Calculated properties

Within PBEsol, Ti3InB4 (Pmmm) (on the lattice of Sc3InB4) is found to have an electrical resistivity at 300 K of 32.7 uOhm cm.